{"formula": "GaN (hexagonal, P63mc) with 2.78% Ti occupancy on the Ga site (1.2×10²¹ cm⁻³)", "case": "periodic array of neutral dopants, at the undoped r2SCAN lattice, site symmetry m, no spin-orbit coupling", "xc": "LAK on r2SCAN geometries", "remark": "the same calculation in HSE06 missed its lab check; another form is close in energy, and other methods may prefer it; dopant states pin the Fermi level, so the carrier count is an estimate", "EF − EV [eV]": 3.091, "increase in the optical absorption threshold energy [eV]": 0.415}
{"formula": "dissociation of adsorbed SiH2I2 into SiHI2* and H* on the Ru/Si-terminated (110) surface of CsCl-type RuSi at an I precoverage of 5.1 nm⁻²", "case": "0.97 nm² cell", "xc": "RPBE//rev-vdW-DF2", "remark": "not checked against measurements; the layer rearranges into a higher form than its reference, and a lower one may exist", "reaction energy E_rxn, non-interacting separate adsorbates [eV]": 0.28}
{"formula": "substrate-free HfO2 film with a thickness of 6 cation layers, cut parallel to the (100) plane of the polar Pca21 crystal", "case": "polar axis c, with 1 NH3 taken up on each face per 25 Å² cell", "xc": "HSE06 on r2SCAN+rVV10 geometries", "remark": "not checked against measurements; the bare film is only metastable", "ΔE per adsorbed NH3 with respect to the clean film (negative when adsorption is favored) [eV]": -1.021}
{"formula": "amorphous In-Ga oxide (In:Ga = 1:5)", "case": "Ga atom (bonded to 4 O; 3.98 Å from the defect) at an O vacancy holding one H (charge -1; as H on metal; the missing O was bonded to 1 In and 2 Ga; nearest metals Ga at 1.8 Å, In at 2.1 Å, Ga at 2.1 Å, Ga at 3.4 Å and Ga at 3.6 Å)", "xc": "DFT-r2SCAN", "remark": "such values missed their lab check; a learned potential made the glass; metals trap two of the electrons, and in HSE06 such forms are almost never as stable as charge +1; the sign means little, as η is near 1", "⁷¹Ga QCC (C_Q) [MHz]": 17.8, "asymmetry ηQ of the quadrupole coupling tensor": 0.93}
{"formula": "amorphous In-Zn-O with In:Zn = 1:3", "case": "In atom (with a share of the trapped electrons; neighbours O at 2.19, 2.27, 2.28 and 2.29 Å; nearest metal Zn at 2.55 Å; 2.57 Å from the defect) at interstitial H (charge -1; as a hydroxyl; nearest metals In at 2.6 Å, Zn at 2.7 Å, In at 2.7 Å, Zn at 2.9 Å and Zn at 2.9 Å)", "xc": "LAK on r2SCAN geometries", "remark": "such values missed their lab check, which had only other elements; a learned potential made the glass; it may ionize in a larger cell; metals trap two of the electrons, and in HSE06 such forms are almost never as stable as charge +1; includes a lasting rearrangement of the glass", "¹¹⁵In C_Q [MHz]": -311, "asymmetry ηQ of the quadrupole coupling tensor": 0.44}
{"formula": "monoclinic zirconium oxide", "case": "pair made of a Ga substitutional on Zr and a Ga substitutional on Zr, in its lowest form at each charge", "xc": "DFT-HSE06", "remark": "not checked against measurements", "P_min (q = -2, EF at VBM), lowest principal value of the elastic dipole tensor Pij (P > 0 for expansion) [eV]": -12.4, "elastic dipole P_mid (intermediate eigenvalue, positive for outward expansion of the crystal), charge -2, EF = VBM [eV]": -2.8, "highest principal component of the elastic dipole tensor, P_max (charge state -2, Fermi level at the valence band maximum, positive for expansion of the host) [eV]": 0.9}
{"formula": "α-SiO2 (quartz) (10-10) with 7.6 vicinal Si–OH per nm²", "case": "etch step (*O)3Si(OH) + H2O(g) + H2O(g) → (*O)2Si(OH)2 + *OH + H2O(g) (H2O breaking the Si-O back bond, with a second H2O as the proton's relay), 1.31 nm² cell", "xc": "RPBE//r2SCAN+rVV10", "remark": "r2SCAN+rVV10 missed its lab check on barriers; a better way to the gas may need less; a lower path may exist", "overall barrier height (greatest energy of any state above any preceding one, desorption steps included) [eV]": 3.06}
{"formula": "ZrO2:La (Pca2₁, 6.25% cation-site substitution, 1.56% of O sites vacant for charge balance)", "case": "(001) film at +1% biaxial strain, one quasi-random Zr30La2O63 cell, uniform polarization reversal with oxygen crossing the cation planes, through Pbcm", "xc": "r2SCAN+rVV10", "remark": "not checked against measurements", "polarisation switching barrier [meV per formula unit]": 129.9, "reaction energy of polarization switching, E_final − E_initial, without dopant rearrangement [meV per formula unit]": 5.6, "Psp (half the switching charge along c) [μC/cm²]": 66.8}